Computed values

MgZnSi₂As₄ [I4̄] (ε_[110] = -2.4%, uniaxial) was studied in r²SCAN (remark: doubtful), where its average electron effective mass equals 0.27 m_0.

Within PBEsol, the bismuth scandium oxide BiScO₃ [R3c] (-0.5% isotropic strain within the (0001) plane) is found to have an average electron effective mass of 0.73 m_0.

SmSI-type HfNCl was studied in LDA, where its average electron effective mass equals 0.97 m_0.

BeCd2HgSe4 [Pmm2] was studied in PBEsol, where its average electron effective mass equals 0.06 m_0.

Within r²SCAN, zinc-blende BeS [F-43m] (-3% uniaxial strain along [001], other dimensions held) is found to have an average electron effective mass of 0.37 m_0.

Within RPBE, the cesium lutetium bromide Cs₃LuBr₆ [Fm3̄m] (at 1 GPa) is found to have an average electron effective mass of 0.36 m_0.

the chromium oxide CrO₃ [Ama2] was studied in PBE+D3(BJ) (remark: doubtful), where its average electron effective mass equals 6.65 m_0.

Within LDA, the tin tungsten oxide SnWO₅ [I4mm] (at 12 GPa) is found to have an average electron effective mass of 1.11 m_0.

Ti₂N₂O [Cc] (-3.6% isotropic strain within the (001) plane) was studied in PBEsol (remark: doubtful), where its average electron effective mass equals 1.48 m_0.

Within r²SCAN, CuAlSSe [Pmm2] is found to have an average electron effective mass of 0.22 m_0.

α-NaOH was studied in r²SCAN+D3(BJ), where its average electron effective mass equals 0.52 m_0.

Within mBJ, the copper chromium oxide CuCrO₂ [C2/m] (+1% biaxial strain parallel to (001), zero out-of-plane strain) (remark: doubtful: the k-points may have missed a band edge, or a crossing of bands) is found to have an average electron effective mass of 2.42 m_0.